First-principles data

When Ag8AuTa7F48 (C2/m) is calculated with DFT (r2SCAN), the V/N is 14.4 A^3/atom.